ReGa3 (P42/mnm), r2SCAN structure; DFT (PBEsol); ballistic-limit conductance per cross-sectional area, current crossing the (001) plane 0.226 ×10¹⁵ S/m²; ballistic-limit conductance per cross-sectional area, current crossing the (100) plane 0.243 ×10¹⁵ S/m²; ballistic-limit conductance per cross-sectional area, current crossing the (110) plane 0.232 ×10¹⁵ S/m²; ballistic-limit conductance per cross-sectional area, current crossing the (101) plane 0.241 ×10¹⁵ S/m²; ballistic-limit conductance per cross-sectional area, current crossing the (111) plane 0.242 ×10¹⁵ S/m²